[r²SCAN+rVV10] rutile TiO2 with 2 Al for Ti and 1 O vacancy in 16 formula units, lowest arrangement found, (100) film at -1% biaxial strain, space group Cm (remark: not checked against measurements; the rutile cell can't hold a distortion that may lower it): average distance from Al to its bonded neighbors = 1.894 Å, shortest bond distance involving aluminum = 1.854 Å, effective co-ordination number of aluminum = 5.9, greatest distance of any Al atom from its ideal site = 0.07 Å, average distance from Ti to its bonded neighbors = 1.930 Å, shortest bond distance involving titanium = 1.747 Å